First-principles data

Within DD-RSH-CAM, Cd on the Ag site in monoclinic CsAgTeS₃ (space group P2₁/c, no. 14) (1/4 substitution) is found to have a computed energy separation between the highest filled and lowest empty states of 0.000 eV and a max. atomic spin moment m_s of 0.154 μ_B.